Calculated properties

| formula | symmetry | method | volume [Å³ per atom] |
|---|---|---|---|
| Ca<sub>8</sub>Au<sub>3</sub>Si<sub>12</sub> | P2 | r2SCAN meta-GGA | 21.6 |
| MnCr<sub>2</sub>O<sub>6</sub> | P4<sub>2</sub>/mnm | r2SCAN meta-GGA | 9.3 |
| Ge<sub>4</sub>Se<sub>3</sub>S | R3m | r2SCAN+rVV10 | 22.4 |
| InZr6Sn16RuO48 | P-31m | r2SCAN meta-GGA | 12.1 |
| HgAs<sub>2</sub> | P-3m1 | r2SCAN+rVV10 | 26.9 |
| Ca<sub>4</sub>P<sub>2</sub>O | I-42d | r2SCAN+rVV10 | 22.2 |
| RaCuO<sub>2</sub> | P4/mmm | r2SCAN+U | 16.2 |
| YInO<sub>2</sub> | R-3m | r2SCAN+rVV10 | 16.8 |
| SmSe2S | Cmcm | r2SCAN+rVV10 | 22.7 |
| Zn8Al7GeSiP7S8 | R3m | r2SCANh | 20.2 |
| Nb<sub>3</sub>VO<sub>10</sub> | C2/m | r2SCAN meta-GGA | 15.3 |
| Ge<sub>3</sub>N<sub>4</sub> | P-6 | r2SCAN meta-GGA | 13.1 |